Calculated properties

Calculations on the barium strontium tin oxide Ba2SrSn3O9 (Cmmm) (in the unit cell of Ba2SrTi3O9) with GGA-PBEsol yield a nearest-neighbor distance averaged over all atoms of 2.130 Å and a mean bond length between the Sn site and its 6 nearest neighbours of 1.974 Å. With GGA-PBE, we obtain for Fe3Ni4 intermetallic (C2/m) (biaxially strained by -3% in the (100) plane, cell otherwise fixed) a nearest-neighbor distance averaged over all atoms of 2.424 Å, a distance from iron to the closest atom in its first coordination shell of 2.423 Å and a longest Fe bond length in the first coordination shell of 2.592 Å.